DFT results

[r2SCAN+rVV10] RbNa2TaSe4 in I-42m: in-plane (ab) hole effective mass = 1.8 m₀, m*h,∥c = 1.2 m₀
[r2SCAN] K3PaNp2O9 in P-3m1: in-plane (ab) hole effective mass = 5.2 m₀, m*h,∥c = 50 m₀
[r2SCAN+U+rVV10] KCrVCl6 in P-31c: in-plane (ab) hole effective mass = 50 m₀
[r2SCAN+rVV10] LaAgSn2Te4 in P2/m: mh* (∥ b) = 0.24 m₀, hole mass along an axis tilted 9° from [101] = 0.26 m₀, hole mass along an axis tilted 12° from [10−1] = 0.83 m₀
[r2SCAN+U] CrNb2O6 in P42/mnm: in-plane (ab) hole effective mass = 1.2 m₀
[r2SCAN+rVV10] CsNbCl6 in C2/c: hole mass along an axis tilted 11° from [101] = 5.3 m₀, mh* (∥ b) = 11 m₀, hole mass along an axis tilted 12° from [10−1] = 11 m₀
[r2SCAN] α-LiUO2(AsO4): m* of holes at 12° from the a-axis = 14 m₀, hole mass along an axis tilted 6° from [1−10] = 27 m₀, hole mass 6° off the ab-plane normal = 45 m₀
[r2SCAN+rVV10] CsPO2S in P-1: hole mass along an axis tilted 20° from [10−1] = 5.2 m₀, hole mass along an axis tilted 19° from [011] = 6.0 m₀, hole mass along an axis tilted 9° from [1−11] = 12 m₀
[r2SCAN+rVV10] Ag5I4Cl in R3m: in-plane (ab) hole effective mass = 0.80 m₀
[r2SCAN] NaPtIO6 in P-31c: in-plane (ab) hole effective mass = 4.5 m₀, m*h,∥c = 7.1 m₀
[r2SCAN+U+rVV10] NiSnF4 in C2: mh* (∥ b) = 0.73 m₀, m*h,∥c = 1.9 m₀, hole effective mass perpendicular to the bc plane = 34 m₀
[r2SCAN] La2SiO4(CN2) in P21/c: m* of holes at 3° from the a-axis = 1.2 m₀, mh* (∥ b) = 3.5 m₀, hole mass 3° off the ab-plane normal = 4.2 m₀
[r2SCAN] Gd2H4Te in R-3m: in-plane (ab) hole effective mass = 0.45 m₀, m*h,∥c = 0.94 m₀
[r2SCAN] LuPaO4 in P4/mmm: in-plane (ab) hole effective mass = 0.75 m₀, m*h,∥c = 3.3 m₀
[r2SCAN] SrAg2ZnF6 in P21/c: mh* (∥ b) = 5.3 m₀, m* of holes at 9° from the a-axis = 9.4 m₀
[r2SCAN+rVV10] Zr(HPO3)2 in P-3: in-plane (ab) hole effective mass = 2.0 m₀, m*h,∥c = 18 m₀
[r2SCAN+rVV10] C6H12O in Pc: m*h,∥c = 7.5 m₀, mh* (∥ b) = 14 m₀, hole effective mass perpendicular to the bc plane = 22 m₀
[r2SCAN+U+rVV10] Mn2PdO6 in C2/m: mh* (∥ b) = 2.9 m₀, effective hole mass along a direction tilted 2° from the c axis = 5.3 m₀, mh at 2° to the (100) plane normal = 7.2 m₀
[r2SCAN+rVV10] K3Pr2TbSe6 in C2/m: mh* (∥ b) = 0.54 m₀, hole effective mass along a = 0.55 m₀, effective mass of holes along c* = 2.7 m₀
[r2SCAN+U] V12O29 in P-1: hole effective mass along a = 0.63 m₀
[r2SCAN+U] CaNiP2O7 in P-1: hole mass 40° off the ab-plane normal = 8.0 m₀, hole effective mass mh* at 12° from [010] = 21 m₀
[r2SCAN+rVV10] K2Sc2ZrS6 in C2/m: hole effective mass along a = 0.46 m₀, mh* (∥ b) = 0.47 m₀, effective mass of holes along c* = 17 m₀
[r2SCAN+rVV10] Ca2ZrSe4 in Pbam: mh* (∥ b) = 0.65 m₀, m*h,∥c = 0.68 m₀, hole effective mass along a = 1.4 m₀
[r2SCAN] RbNa2Cu3P2 in R-3m: in-plane (ab) hole effective mass = 0.38 m₀, m*h,∥c = 1.4 m₀
[r2SCAN] FeRuTe4 in P2/m: mh* (∥ b) = 0.35 m₀, m* of holes at 5° from the a-axis = 0.47 m₀, hole mass 5° off the ab-plane normal = 0.84 m₀
[r2SCAN+U] FeSeO4 in Pmn21: hole effective mass along a = 23 m₀, m*h,∥c = 25 m₀
[r2SCAN] Tl3Cu3V2S8 in C2: mh* (∥ b) = 0.76 m₀, hole mass 30° off the ab-plane normal = 8.5 m₀, hole mass along an axis tilted 10° from [10−1] = 9.9 m₀
[r2SCAN+rVV10] KMgBi in P4/nmm: in-plane (ab) hole effective mass = 0.35 m₀
[r2SCAN+rVV10] Ca(NH3)2Cl2 in Imma: mh* (∥ b) = 0.84 m₀, m*h,∥c = 3.4 m₀, hole effective mass along a = 3.5 m₀
[r2SCAN] FrSr(BH4)3 in P21212: m*h,∥c = 1.9 m₀, mh* (∥ b) = 3.7 m₀, hole effective mass along a = 5.9 m₀
[r2SCAN+rVV10] Ga2SbS4 in I4/m: in-plane (ab) hole effective mass = 3.3 m₀, m*h,∥c = 2.5 m₀
[r2SCAN] Na2CeCuF8 in P-1: hole effective mass along a = 2.1 m₀